DFT (PBEsol) run on HfZr2TiO8 in Pm, +1% biaxial strain in the (001) plane finished: minimum optical phonon frequency ω_min at the Γ point (imaginary modes negative) = -78.49 cm⁻¹, ⟨ε_∞⟩ = 3.412, orientationally averaged refractive index in the long-wavelength limit = 1.847
DFT (PBEsol) run on NaTlS in P3m1, #156 finished: minimum optical phonon frequency ω_min at the Γ point (imaginary modes negative) = 104.5 cm⁻¹, ⟨ε_∞⟩ = 6.709, lattice thermal conductivity (κ_xx + κ_yy + κ_zz)/3 at 300 K = 1.164 W/mK, lattice thermal conductivity perpendicular to the c axis at 300 K = 1.341 W/mK, κ_L,c(300 K) = 0.811 W/mK, directionally averaged lattice thermal conductivity at 300 K without isotope scattering = 1.165 W/mK
PET-OMAD-S (machine-learned potential) run on Ag2Si in P4/nmm, #129 finished: minimum optical phonon frequency ω_min at the Γ point (imaginary modes negative) = 47.77 cm⁻¹
r2SCAN meta-GGA run on Mg3Zr2 in R-3m, #166, +1% biaxial strain in the (0001) plane finished: minimum optical phonon frequency ω_min at the Γ point (imaginary modes negative) = 65.43 cm⁻¹